Simulation summary

an extra Al atom in amorphous CaMgSi2O6, charge 0, mean over cells by HSE06 on r²SCAN geometries (remark: not checked against measurements; a learned potential made the glass; charge or spin leaves the guest in some cells; a lower path may be missing) → migration barrier over 10 Å from the lowest-energy site 3.77 eV
interstitial Bi atom in OSG (SiCOH) with two methyl groups per three Si atoms, charge 0, mean over cells by DD-PBE0 on r²SCAN geometries (remark: not checked against measurements; the glass is a bond-switching model) → migration barrier over 10 Å from the lowest-energy site 1.29 eV
densified a-SiO2 with one extra Al atom, charge +1, mean over cells by DD-PBE0 on r²SCAN geometries (remark: not checked against measurements; the glass is a bond-switching model) → migration barrier over 10 Å from the lowest-energy site 2.76 eV
borosilicate glass with 4 B per 15 Si and one extra K atom, charge +1, mean over cells by DD-PBE0 on r²SCAN geometries (remark: not checked against measurements; the glass is a bond-switching model; a lower path may be missing) → migration barrier over 10 Å from the lowest-energy site 0.88 eV
an extra Ga atom in amorphous Si4O5N2, charge 0, mean over cells by HSE06 on r²SCAN geometries (remark: not checked against measurements; a learned potential made the glass; charge or spin leaves the guest in some cells; a lower path may be missing; an electronic state is unsure) → migration barrier over 10 Å from the lowest-energy site 3.06 eV
excess Cu atom dissolved in OSG (SiCOH) with 1 methyl : 3 Si, charge +1, mean over cells by r²SCAN+rVV10 on r²SCAN geometries (remark: not checked against measurements; the glass is a bond-switching model) → migration barrier over 10 Å from the lowest-energy site 0.75 eV
interstitial Rh in amorphous SiO2, charge 0, mean over cells by r²SCAN (remark: not checked against measurements; a learned potential made the glass) → migration barrier over 10 Å from the lowest-energy site 1.16 eV
interstitial Na in amorphous MgSiO3, charge +1, mean over cells by HSE06 on r²SCAN geometries (remark: not checked against measurements; a learned potential made the glass) → migration barrier over 10 Å from the lowest-energy site 2.21 eV
an extra Ru atom in amorphous Si3N4, charge +1, mean over cells by DD-PBE0 on r²SCAN geometries (remark: not checked against measurements; a learned potential made the glass; the guest binds to a flaw of the glass in some cells; a lower path may be missing) → migration barrier over 10 Å from the lowest-energy site 3.63 eV
interstitial Cu in amorphous Sc2O3, charge +1, mean over cells by r²SCAN (remark: not checked against measurements; a learned potential made the glass) → migration barrier over 10 Å from the lowest-energy site 1.49 eV
an extra In atom in amorphous Si4O5N2, charge +1, mean over cells by PBEsol on r²SCAN geometries (remark: not checked against measurements; a learned potential made the glass) → migration barrier over 10 Å from the lowest-energy site 2.08 eV
interstitial Ag solute atom in amorphous Si:H with c_H = 10 at.%, charge 0, mean over cells by PBEsol on r²SCAN geometries (remark: not checked against measurements; a learned potential made the glass; charge or spin leaves the guest in some cells; a saddle is unconfirmed) → migration barrier over 10 Å from the lowest-energy site 1.05 eV